PdCa2H4 (I4/mmm) was studied in DFT-LDA, where its mh* (harmonic average over directions) equals 0.866 m_e, its polycrystalline shear modulus in the Voigt-Reuss-Hill approximation equals 36.13 GPa, its VRH Young's modulus equals 90.40 GPa, its C11 equals 118.2 GPa and its C12 equals 26.93 GPa. LuCaNaH6 (P-6) (+1.6% isotropic strain within the (11-20) plane) was studied in PBEsol+D3(BJ) (remark: doubtful), where its mh* (harmonic average over directions) equals 1.188 m_e.